Calculated properties

- substitutional Hf at a lattice site 4.6 Å below the stepped Ir(211) surface: rev-vdW-DF2 (remark: this method missed its lab check on pure metals) E_f(Hf_Ir) with respect to solid Hf and Ir -2.26 eV
- substitutional Ni impurity at a lattice site 4.4 Å beneath the (110) surface of Mo: rev-vdW-DF2 (remark: this method missed its lab check on pure metals) Ni-for-Mo replacement energy (reference states: ferromagnetic solid for Ni, elemental solid for Mo) 0.85 eV
- O in place of one Mo atom 5.0 Å below the Si-terminated tetragonal MoSi2(112) surface, O relaxes off the site: r2SCAN+rVV10 on rescaled rev-vdW-DF2 geometries (remark: the same calculation in rev-vdW-DF2 missed its lab check on pure metals) O-for-Mo substitutional energy with μ(O) = E(H₂O, gas) − E(H₂, gas) and μ(Mo) = E(solid Mo) per atom 4.04 eV
- Si-terminated C54-TiSi₂(111) with one Ti atom 1.0 Å below the surface replaced by Mo, indexed with a < b < c: rev-vdW-DF2 (remark: this method missed its lab check on pure metals; the clean surface is partly reconstructed) E_f(Mo_Ti) with respect to solid Mo and Ti 0.37 eV, energy of segregation from the corresponding site 4.7 Å deep to this site (negative if favorable) -0.02 eV
- substitutional Cu at the Si site 2.5 Å below the Ni/Si-terminated NiSi(111) surface, b < a < c setting: BEEF-vdW on rescaled rev-vdW-DF2 geometries (remark: the same calculation in rev-vdW-DF2 missed its lab check on pure metals; run without spin, though it may be magnetic) E_f(Cu_Si) with respect to solid Cu and Si 1.22 eV, energy of segregation from the corresponding site 4.9 Å deep to this site (negative if favorable) 0.12 eV
- substitutional S at the Ta site 0.8 Å below the Si-terminated TaSi₂(101̄2) surface, off-site relaxation of S: BEEF-vdW on rescaled rev-vdW-DF2 geometries (remark: the same calculation in rev-vdW-DF2 missed its lab check on pure metals; metastable, as the impurity lies lower away from the site) S-for-Ta substitutional energy with μ(S) = E(H₂S, gas) − E(H₂, gas) and μ(Ta) = E(solid Ta) per atom 1.23 eV, energy of segregation from the corresponding site 4.2 Å deep to this site (negative if favorable) -3.06 eV
- S in place of one Cu atom 4.1 Å below the Cu(111) surface: rev-vdW-DF2 (remark: this method missed its lab check on pure metals) S-for-Cu substitutional energy with μ(S) = E(H₂S, gas) − E(H₂, gas) and μ(Cu) = E(solid Cu) per atom 0.53 eV
- substitutional Cu impurity at a lattice site 4.0 Å beneath the (110) surface of Rh: rev-vdW-DF2 (remark: this method missed its lab check on pure metals) E_f(Cu_Rh) with respect to solid Cu and Rh 0.30 eV, energy of segregation from the corresponding site 5.2 Å deep to this site (negative if favorable) -0.01 eV
- Al/Ru-terminated RuAl(110) with one outermost Al atom replaced by C, off-site relaxation of C: rev-vdW-DF2 (remark: this method missed its lab check on pure metals) substitution energy of C for Al (C referenced to gas-phase CH₄ minus 2 H₂, Al to solid Al) 3.65 eV, energy of segregation from the corresponding site 4.2 Å deep to this site (negative if favorable) -1.09 eV
- In in place of one Co atom 3.8 Å below the Si-terminated CoSi2(111) surface: r2SCAN+rVV10 on rescaled rev-vdW-DF2 geometries (remark: the same calculation in rev-vdW-DF2 missed its lab check on pure metals; the thin clean slab is slightly more stable with its upper planes slid; metastable, as a structure with a displaced host atom lies lower) reaction energy for substituting In for Co, consuming InH₃(g) and releasing 3/2 H₂(g) and ferromagnetic Co(s) 1.93 eV
- substitutional Mg at the Ni site 0.7 Å below the Si-terminated NiSi₂(111) surface, off-site relaxation of Mg: RPBE on rescaled rev-vdW-DF2 geometries (remark: the same calculation in rev-vdW-DF2 missed its lab check on pure metals) Mg_Ni defect formation energy (μ_Mg from solid Mg, μ_Ni from ferromagnetic bulk Ni) 1.79 eV